LAK run on CdAs in F-43m (remark: doubtful: it includes the strain energy of another functional's geometry) finished: formation energy = 0.1 eV/atom
rSCAN run on LiCaHSnO4 in P21 (remark: doubtful: it includes the strain energy of another functional's geometry) finished: formation energy = -2.1 eV/atom
LDA run on MnFe4Co2 in Fmm2 (remark: doubtful: it includes the strain energy of another functional's geometry) finished: formation energy = 0.1 eV/atom
SevenNet-l3i5 (machine-learned potential) run on Al2Sc5P7 in C2/m finished: formation energy = -1.1 eV/atom
PET-OMat-S (machine-learned potential) run on spinel tin nitride in Fd-3m finished: formation energy = 0.2 eV/atom
LDA run on SiGe3 in P3m1 finished: formation energy = 0.0 eV/atom
GGA-PBEsol run on Zn5S2SeTe2 in R3m finished: formation energy = -0.6 eV/atom
PBE+U run on NiMnBaF7 in C2 finished: formation energy = -3.1 eV/atom